At the Boltzmann equation in the hybrid HSE06 level, Ba2ZnSe3 (space group Pnma, no. 62) shows a relative coherence contribution to the lattice thermal conductivity at room temperature (BTE, HSE06) of 13.27 %, a max-to-min anisotropy ratio of the phonon thermal conductivity at room temperature from HSE06 BTE calculations of 2.04, a lattice thermal conductivity along the least conductive direction at room temperature (BTE, HSE06) of 0.80 W/m·K, a phonon ⟨Γ/ω⟩ at room temperature (HSE06, BTE) of 2.17 % and a directionally averaged HSE06 κL at room temperature of 1.09 W/m·K.
At the Boltzmann equation in the hybrid HSE06 level, Ca3TeO6 (space group P21/c) shows a relative coherence contribution to the lattice thermal conductivity at room temperature (BTE, HSE06) of 17.47 %, a max-to-min anisotropy ratio of the phonon thermal conductivity at room temperature from HSE06 BTE calculations of 1.06, a lattice thermal conductivity along the least conductive direction at room temperature (BTE, HSE06) of 2.94 W/m·K, a mean relative phonon linewidth at room temperature (HSE06) of 3.1 % and a directionally averaged HSE06 κL at room temperature of 3.05 W/m·K.
At the Boltzmann equation in the hybrid HSE06 level, NaGe3P3 (space group Pmc21) shows a relative coherence contribution to the lattice thermal conductivity at room temperature (BTE, HSE06) of 2.58 %, a max-to-min anisotropy ratio of the phonon thermal conductivity at room temperature from HSE06 BTE calculations of 12.69, a lattice thermal conductivity along the least conductive direction at room temperature (BTE, HSE06) of 0.69 W/m·K, a phonon ⟨Γ/ω⟩ at room temperature (HSE06, BTE) of 1.26 % and a directionally averaged HSE06 κL at room temperature of 3.78 W/m·K.
At the Boltzmann equation in the hybrid HSE06 level, CaTm2O4 (space group Fd-3m, no. 227) shows a relative coherence contribution to the lattice thermal conductivity at room temperature (BTE, HSE06) of 3.44 %, a max-to-min anisotropy ratio of the phonon thermal conductivity at room temperature from HSE06 BTE calculations of 1.00, a smallest eigenvalue of the HSE06 κl tensor at room temperature of 14.7 W/m·K, a phonon ⟨Γ/ω⟩ at room temperature (HSE06, BTE) of 1.84 % and an average lattice thermal conductivity at room temperature from the Boltzmann transport equation (HSE06) of 14.74 W/m·K.
According to Boltzmann equation in the hybrid HSE06, Cu3Nb2O8 (space group P-1, no. 2) has a relative coherence contribution to the lattice thermal conductivity at room temperature (BTE, HSE06) of 7.23 % and a mean relative phonon linewidth at room temperature (HSE06) of 2.4 %.
At the Boltzmann equation in the hybrid HSE06 level, Ca2SnO4 (space group Pbam, no. 55) shows a relative coherence contribution to the lattice thermal conductivity at room temperature (BTE, HSE06) of 3.75 %, a max-to-min anisotropy ratio of the phonon thermal conductivity at room temperature from HSE06 BTE calculations of 1.99, a lattice thermal conductivity along the least conductive direction at room temperature (BTE, HSE06) of 7.96 W/m·K, a phonon ⟨Γ/ω⟩ at room temperature (HSE06, BTE) of 1.57 %, an average lattice thermal conductivity at room temperature from the Boltzmann transport equation (HSE06) of 10.67 W/m·K and a HSE06 mean lattice thermal conductivity κ_lat at room temperature including boundary scattering in 20 nm grains of 4.68 W/m·K.
According to Boltzmann equation in the hybrid HSE06, B-type Tb2O3 has a relative coherence contribution to the lattice thermal conductivity at room temperature (BTE, HSE06) of 14.73 %, a max-to-min anisotropy ratio of the phonon thermal conductivity at room temperature from HSE06 BTE calculations of 1.37, a lattice thermal conductivity along the least conductive direction at room temperature (BTE, HSE06) of 2.93 W/m·K, a phonon ⟨Γ/ω⟩ at room temperature (HSE06, BTE) of 4.53 % and a directionally averaged HSE06 κL at room temperature of 3.4 W/m·K.
According to Boltzmann equation in the hybrid HSE06, K2HgSnTe4 (space group I-42m, no. 121) has a relative coherence contribution to the lattice thermal conductivity at room temperature (BTE, HSE06) of 15.42 %, a κ_lat anisotropy (most conductive over least conductive direction) at room temperature in HSE06 of 3.25, a smallest eigenvalue of the HSE06 κl tensor at room temperature of 0.33 W/m·K, a mean relative phonon linewidth at room temperature (HSE06) of 6.2 % and an average lattice thermal conductivity at room temperature from the Boltzmann transport equation (HSE06) of 0.57 W/m·K.
According to Boltzmann equation in the hybrid HSE06, La2OSeF2 (space group R-3m, no. 166) has a relative coherence contribution to the lattice thermal conductivity at room temperature (BTE, HSE06) of 10.18 %, a max-to-min anisotropy ratio of the phonon thermal conductivity at room temperature from HSE06 BTE calculations of 1.56, a lattice thermal conductivity along the least conductive direction at room temperature (BTE, HSE06) of 2.09 W/m·K, a phonon ⟨Γ/ω⟩ at room temperature (HSE06, BTE) of 3.13 % and a directionally averaged HSE06 κL at room temperature of 2.87 W/m·K.
At the Boltzmann equation in the hybrid HSE06 level, chalcopyrite BeSnP2 shows a relative coherence contribution to the lattice thermal conductivity at room temperature (BTE, HSE06) of 0.00 %, a max-to-min anisotropy ratio of the phonon thermal conductivity at room temperature from HSE06 BTE calculations of 1.10, a lattice thermal conductivity along the least conductive direction at room temperature (BTE, HSE06) of 35.73 W/m·K, a phonon ⟨Γ/ω⟩ at room temperature (HSE06, BTE) of 0.30 % and a directionally averaged HSE06 κL at room temperature of 38.2 W/m·K.
At the Boltzmann equation in the hybrid HSE06 level, AgGa5Se8 (space group P-42m, no. 111) shows a relative coherence contribution to the lattice thermal conductivity at room temperature (BTE, HSE06) of 4.20 %, a max-to-min anisotropy ratio of the phonon thermal conductivity at room temperature from HSE06 BTE calculations of 3.20, a smallest eigenvalue of the HSE06 κl tensor at room temperature of 1.28 W/m·K, a phonon ⟨Γ/ω⟩ at room temperature (HSE06, BTE) of 1.68 % and an average lattice thermal conductivity at room temperature from the Boltzmann transport equation (HSE06) of 3.16 W/m·K.
According to Boltzmann equation in the hybrid HSE06, Cu2AlBS4 (space group I-4, no. 82) has a relative coherence contribution to the lattice thermal conductivity at room temperature (BTE, HSE06) of 2.47 %, a κ_lat anisotropy (most conductive over least conductive direction) at room temperature in HSE06 of 1.2, a smallest eigenvalue of the HSE06 κl tensor at room temperature of 5.75 W/m·K, a mean relative phonon linewidth at room temperature (HSE06) of 2.2 % and an average lattice thermal conductivity at room temperature from the Boltzmann transport equation (HSE06) of 6.14 W/m·K.
According to Boltzmann equation in the hybrid HSE06, Sr2Sn3O8 (space group P63mc) has a relative coherence contribution to the lattice thermal conductivity at room temperature (BTE, HSE06) of 6.32 %, a κ_lat anisotropy (most conductive over least conductive direction) at room temperature in HSE06 of 1.38, a smallest eigenvalue of the HSE06 κl tensor at room temperature of 4.32 W/m·K, a mean relative phonon linewidth at room temperature (HSE06) of 1.6 % and an average lattice thermal conductivity at room temperature from the Boltzmann transport equation (HSE06) of 5.41 W/m·K.
According to Boltzmann equation in the hybrid HSE06, beta-PrZnPO (space group R-3m, no. 166) has a relative coherence contribution to the lattice thermal conductivity at room temperature (BTE, HSE06) of 1.48 %, a max-to-min anisotropy ratio of the phonon thermal conductivity at room temperature from HSE06 BTE calculations of 1.75, a lattice thermal conductivity along the least conductive direction at room temperature (BTE, HSE06) of 6.24 W/m·K, a phonon ⟨Γ/ω⟩ at room temperature (HSE06, BTE) of 1.97 % and a directionally averaged HSE06 κL at room temperature of 9.38 W/m·K.
According to Boltzmann equation in the hybrid HSE06, HfV2O6 (space group C2/m) has a relative coherence contribution to the lattice thermal conductivity at room temperature (BTE, HSE06) of 3.98 % and a mean relative phonon linewidth at room temperature (HSE06) of 2.0 %.
According to Boltzmann equation in the hybrid HSE06, Ga2Al4O9 (space group P-3c1, no. 165) has a relative coherence contribution to the lattice thermal conductivity at room temperature (BTE, HSE06) of 5.29 %, a max-to-min anisotropy ratio of the phonon thermal conductivity at room temperature from HSE06 BTE calculations of 1.20, a smallest eigenvalue of the HSE06 κl tensor at room temperature of 14.3 W/m·K, a phonon ⟨Γ/ω⟩ at room temperature (HSE06, BTE) of 1.14 % and an average lattice thermal conductivity at room temperature from the Boltzmann transport equation (HSE06) of 15.26 W/m·K.
According to Boltzmann equation in the hybrid HSE06, CuAu-I In0.5Al0.5As has a relative coherence contribution to the lattice thermal conductivity at room temperature (BTE, HSE06) of 0.16 %, a max-to-min anisotropy ratio of the phonon thermal conductivity at room temperature from HSE06 BTE calculations of 1.35, a lattice thermal conductivity along the least conductive direction at room temperature (BTE, HSE06) of 21.18 W/m·K, a phonon ⟨Γ/ω⟩ at room temperature (HSE06, BTE) of 0.43 %, an average lattice thermal conductivity at room temperature from the Boltzmann transport equation (HSE06) of 26.12 W/m·K and a HSE06 mean lattice thermal conductivity κ_lat at room temperature including boundary scattering in 20 nm grains of 4.51 W/m·K.
According to Boltzmann equation in the hybrid HSE06, Ag2AlBS4 (space group I-4) has a relative coherence contribution to the lattice thermal conductivity at room temperature (BTE, HSE06) of 12.57 %, a κ_lat anisotropy (most conductive over least conductive direction) at room temperature in HSE06 of 1.1, a smallest eigenvalue of the HSE06 κl tensor at room temperature of 1.34 W/m·K, a mean relative phonon linewidth at room temperature (HSE06) of 3.7 % and an average lattice thermal conductivity at room temperature from the Boltzmann transport equation (HSE06) of 1.43 W/m·K.
According to Boltzmann equation in the hybrid HSE06, normal spinel CoGa2O4 has a relative coherence contribution to the lattice thermal conductivity at room temperature (BTE, HSE06) of 3.50 % and a phonon ⟨Γ/ω⟩ at room temperature (HSE06, BTE) of 1.57 %.
At the Boltzmann equation in the hybrid HSE06 level, AlVO3 (space group R-3, no. 148) shows a relative coherence contribution to the lattice thermal conductivity at room temperature (BTE, HSE06) of 2.20 % and a mean relative phonon linewidth at room temperature (HSE06) of 1.0 %.
According to Boltzmann equation in the hybrid HSE06, SrGe4O9 (space group P321, no. 150) has a relative coherence contribution to the lattice thermal conductivity at room temperature (BTE, HSE06) of 30.80 % and a mean relative phonon linewidth at room temperature (HSE06) of 2.2 %.
At the Boltzmann equation in the hybrid HSE06 level, Au3GeP7 (space group P21/m, no. 11) shows a relative coherence contribution to the lattice thermal conductivity at room temperature (BTE, HSE06) of 6.67 % and a mean relative phonon linewidth at room temperature (HSE06) of 2.1 %.
At the Boltzmann equation in the hybrid HSE06 level, In2AlP3 (space group I-4m2, no. 119) shows a relative coherence contribution to the lattice thermal conductivity at room temperature (BTE, HSE06) of 0.26 %, a max-to-min anisotropy ratio of the phonon thermal conductivity at room temperature from HSE06 BTE calculations of 1.43, a lattice thermal conductivity along the least conductive direction at room temperature (BTE, HSE06) of 28.08 W/m·K, a phonon ⟨Γ/ω⟩ at room temperature (HSE06, BTE) of 0.46 %, an average lattice thermal conductivity at room temperature from the Boltzmann transport equation (HSE06) of 36.21 W/m·K and a HSE06 mean lattice thermal conductivity κ_lat at room temperature including boundary scattering in 20 nm grains of 4.41 W/m·K.
At the Boltzmann equation in the hybrid HSE06 level, inverse perovskite Sr3GeO (space group Pnma, no. 62) shows a relative coherence contribution to the lattice thermal conductivity at room temperature (BTE, HSE06) of 15.92 %, a max-to-min anisotropy ratio of the phonon thermal conductivity at room temperature from HSE06 BTE calculations of 1.05, a lattice thermal conductivity along the least conductive direction at room temperature (BTE, HSE06) of 1.92 W/m·K, a phonon ⟨Γ/ω⟩ at room temperature (HSE06, BTE) of 2.95 % and a directionally averaged HSE06 κL at room temperature of 2 W/m·K.